Simulation summary

crystal & space group & theory & density [g cm⁻³] & decomposition energy ΔE$_{d}$ (compound minus competing phases) [meV per atom] & crystal binding energy relative to isolated atoms [eV atom⁻¹] & N(E$_{F}$) [per eV per atom] \\
\hline
AlB & R$\bar{3}$m & r²SCAN & 2.99 & 34 & 4.90 & 0.20 \\